As measured, ZnSe (F-43m) has an electronic permittivity of 6.1 (300 K). As measured, ZnSe (cubic, F-43m) has a refractive index of 2.6 (single crystal, at 633 nm). According to PBEsol, ZnSe [P42/mnm] has a lowest optical phonon at the zone centre (negative if imaginary) of 19.45 cm⁻¹, a mean electronic relative permittivity of 6.909, a long-wavelength refractive index (mean over directions) of 2.628 and a birefringence (extraordinary less ordinary index) of 0.008.
According to GAM, Fe2Al [P-3m1] has a magnetic moment of 1.68 μB/atom.
At the HSE06 level, TiTaGaC [P-3m1] (+3% biaxial strain in (0001), no Poisson relaxation) shows a lowest optical phonon at the zone centre (negative if imaginary) of 73.57 cm⁻¹.
At the PET-OMat-S (machine-learned potential) level, Be2Zn3Se3TeS [Cm] shows a volume of 21.3 Å³/atom.
At the SevenNet-0 (machine-learned potential) level, Ba3OS2 [P-3m1] shows a volume of 29.2 Å³/atom.
At the HSE06 level, MgHg2Zn3S6 [P3m1] (at 1.5 GPa) (remark: without LO-TO splitting) shows a highest zone-center phonon of 397 cm-1.
According to PBEsol, SrMg4Sc [F-43m] (+1.6% uniaxial strain along [110]) (remark: without LO-TO splitting) has a highest zone-center phonon of 319 cm-1.
According to HSE06+BSE, Ca2TiGeO6 [Fm-3m] has a binding energy of the lowest direct exciton of 0.650 eV and a refractive index at 589 nm with excitons of 2.255.
According to PBEsol, CdAlBiTe [R3m] has a volume of 33.0 Å³/atom.
At the PET-MAD-S 1.6 (machine-learned potential) level, Hg4Se3Te [R3m] shows a volume of 31.2 Å³/atom.
According to PBEsol, TiRh2Ge2 [I4/mmm] ((001) biaxial strain, ε = +3%) has a calculated band gap of 0.00 eV.
According to PBEsol, LiMg2AlO4 [I-42m] has an elastic constant C33 of 136.3 GPa, an elastic constant C44 of 83.09 GPa, a Poisson's ratio (Hill average) of 0.309, a longitudinal speed of sound in a polycrystal of 7.913 km/s, a transverse speed of sound in a polycrystal of 4.162 km/s and an elastic Debye temperature of 621.0 K.
According to MS1, ZrNb2Si6 [C222] has a volume of 15.1 Å³/atom.
According to PBEsol, Mg2CuInSe4 [I-42m] has a formation energy of -0.79 eV/atom.
According to PBEsol, MgLi2SnSe4 [I-4] has an electron effective mass of 0.28 m_e.
At the r2SCAN level, WMoRu [P4/nmm] shows a resistivity times mean free path, ρλ (along c) of 25.66 10⁻¹⁶ Ω m².